Simulation summary

crystal  symmetry  theory  V/N [A^3/atom]
GdYBi  I4/mmm  SevenNet-0 (machine-learned potential)  30.3
TiMoPtAl3  Amm2, #38  r²SCAN  15.0